When an O vacancy near the interface of orthorhombic Hf0.5Zr0.5O2(100) on amorphous SiO2 (5.7 Å into the orthorhombic Hf0.5Zr0.5O2 from interface 2, at a site bonded to 2 Hf + 1 Zr) is calculated with TASK (remark: one site in one model; a metastable level in HSE06; the defect moves or rebonds away from this site; a nearby site is lower; a lower state of another sort isn't counted; the same calculation in HSE06 missed its lab check), the transition level above valence band of orthorhombic Hf0.5Zr0.5O2 (+2/+1) is 4.76 eV.